First-principles data

formula  symmetry  method  average volume per atom [Å³ per atom]
Nb3Mo13  Amm2, no. 38  PBEsol  15.7